HSE12s predicts that SnSi3 [R-3m] (-3% biaxial strain in the (0001) plane) has a strain energy of 25.86 meV atom⁻¹ and an average of the two in-plane principal stresses (tension taken as positive) of -6.380 GPa.

HSE06 predicts that Ge<sub>5</sub>Sn<sub>3</sub> [P-4m2, #115] (biaxially strained by +1.5% in the (110) plane) has a strain energy of 3.873 meV atom⁻¹ and an average of the two in-plane principal stresses (tension taken as positive) of 1.489 GPa.